Calculated properties

PBEsol+D3(BJ) run on LiCaH3 (Pm-3m) finished: static dielectric constant = 18